DFT results

Q: What does r²SCAN+rVV10 give for Be₃TeSe₂ in Cmc2₁?
A: The minimum directional electron effective mass is 0.32 m_0, the heaviest principal electron mass is 0.54 m_0, the CB to CB+1 separation ΔE at the CBM k-point is 0.02 eV, the minimum CB to CB+1 separation ΔE_min around the CBM is 0.01 eV, the abs(E_c↑ − E_c↓) is 0.00 eV and the smallest principal effective mass of holes is 0.51 m_0.

Q: What does r²SCAN+U give for BaSrCoUO6 in P-1 (remark: or more)?
A: The minimum directional electron effective mass is 50.00 m_0 and the heaviest principal electron mass is 50 m_0.

Task: estimate the r²SCAN+rVV10 result for LiSrAs in P63/mmc.
Answer: minimum directional electron effective mass 0.35 m_0, heaviest principal electron mass 1.08 m_0, CB to CB+1 separation ΔE at the CBM k-point 0.57 eV, minimum CB to CB+1 separation ΔE_min around the CBM 0.35 eV, abs(E_c↑ − E_c↓) 0.00 eV and smallest principal effective mass of holes 0.40 m_0

Task: estimate the r²SCAN result for scheelite-type ZrGeO₄.
Answer: minimum directional electron effective mass 0.92 m_0, heaviest principal electron mass 3.68 m_0, CB to CB+1 separation ΔE at the CBM k-point 0.51 eV, minimum CB to CB+1 separation ΔE_min around the CBM 0.35 eV, abs(E_c↑ − E_c↓) 0.00 eV and smallest principal effective mass of holes 2.29 m_0